DFT results

Within r2SCAN+rVV10, Cd2Br3F (C2/m) is found to have a vibrational Helmholtz free energy at 50 K of 23 meV per atom, a vibrational Helmholtz free energy at 100 K of 16 meV per atom, a vibrational Helmholtz free energy at 200 K of -11 meV per atom, a vibrational Helmholtz free energy at 298 K of -50 meV per atom, a vibrational Helmholtz free energy at 600 K of -211 meV per atom and a vibrational Helmholtz free energy at 1000 K of -485 meV per atom.
Within DFT-r2SCAN, TbNi4Si (Cmmm) is found to have a maximum phonon energy of 50 meV.
rhombohedral NH4(HF)3F (R3c) was studied in r2SCAN+rVV10, where its u_rms,∥c(N, 298 K) equals 0.181 angstrom, its rms displacement of N perpendicular to c at 298 K equals 0.172 angstrom, its u_rms,∥c(H, 298 K) equals 0.239 angstrom, its rms displacement of H perpendicular to c at 298 K equals 0.217 angstrom, its u_rms,∥c(F, 298 K) equals 0.298 angstrom and its rms displacement of F perpendicular to c at 298 K equals 0.188 angstrom.
hexagonal RbMg(CO3)F (P-62m) was studied in DFT-r2SCAN, where its constant-volume specific heat capacity at 298 K equals 0.652 J g⁻¹ K⁻¹.
Within DFT-r2SCAN, orthorhombic CaZn2WN4 (Pmn21) (T = 300 K) is found to have a κ_L of 10 W m⁻¹ K⁻¹, a lattice thermal conductivity κ_pure of isotopically pure material of 10 W m⁻¹ K⁻¹, a lattice thermal conductivity at a grain size of 100 nm of 5.4 W m⁻¹ K⁻¹, a lattice contribution to the thermal diffusivity of 4.4 mm²/s, a C_V of 2.35 MJ/(m³ K) and a mode-heat-capacity-weighted average anharmonic linewidth as a percentage of frequency of 1.7.
sillenite-type Bi12TiO20 was studied in DFT-r2SCAN, where its average second-order on-site IFC of Bi atoms equals 219 N/m, its average second-order on-site IFC of Ti atoms equals 526 N/m and its average second-order on-site IFC of O atoms equals 151 N/m.
Within r2SCAN+rVV10, rhombohedral Sr3P2S8 (R-3c) (T = 300 K) is found to have a frequency at 50% cumulative lattice thermal conductivity of 36 cm⁻¹ and a frequency at 90% cumulative lattice thermal conductivity of 123 cm⁻¹.
tetragonal BaNdCuO2(BO3) (P4bm) was studied in r2SCAN and HSE06 (remark: signs depend on the cell's orientation), where its piezoelectric stress constant (e15) equals 0.24 C/m², its piezoelectric stress constant (e31) equals 0.16 C/m² and its piezoelectric stress constant (e33) equals 1.41 C/m².
Within HSE06 + SOC, positive charge carriers (holes) in triclinic CaZnSi3O8 (P-1) (remark: The holes are so heavy that they may hop rather than move in bands, which the calculation assumes) is found to have a Seebeck coefficient at 600 K and a carrier concentration of 1e+18 cm⁻³ of 778 uV/K, a Seebeck coefficient at 600 K and a carrier concentration of 1e+19 cm⁻³ of 580 uV/K, a Seebeck coefficient at 600 K and a carrier concentration of 1e+20 cm⁻³ of 382 uV/K and a Seebeck coefficient at 600 K and a carrier concentration of 1e+21 cm⁻³ of 182 uV/K.
Within r2SCAN + SOC, mobile electrons in triclinic ZnIn2Se2S2 (P1) is found to have a Seebeck coefficient at 600 K and a carrier concentration of 1e+18 cm⁻³ of -370 uV/K, a Seebeck coefficient at 600 K and a carrier concentration of 1e+19 cm⁻³ of -184 uV/K and a Seebeck coefficient at 600 K and a carrier concentration of 1e+20 cm⁻³ of -60 uV/K.
Within DFT-r2SCAN, Mg14CdZnO16 (Pmmm) is found to have a one-dimensional rms displacement of Mg atoms at 0 K of 0.048 angstrom, a one-dimensional rms displacement of Cd atoms at 0 K of 0.032 angstrom, a one-dimensional rms displacement of Zn atoms at 0 K of 0.039 angstrom and a one-dimensional rms displacement of O atoms at 0 K of 0.052 angstrom.
orthorhombic CdBeO2 (Pna21) was studied in DFT-r2SCAN, where its one-dimensional rms displacement of Cd atoms at 298 K equals 0.087 angstrom, its one-dimensional rms displacement of Be atoms at 298 K equals 0.077 angstrom and its one-dimensional rms displacement of O atoms at 298 K equals 0.079 angstrom.